DFT results

Ga3Al2P4Sb in Imm2; PET-OMat-S (machine-learned potential); elastic Debye temperature 384.5 K
Sr₄NbSb₃O₁₄ in Cm, monoclinic; SevenNet-l3i5 (machine-learned potential); elastic Debye temperature 440.8 K
La₂PtAl intermetallic in R3m, rhombohedral; DFT-PBEsol; elastic Debye temperature 225.1 K
La5PbSiO12 in C2; MACE-MPA-0 (machine-learned potential); elastic Debye temperature 362.8 K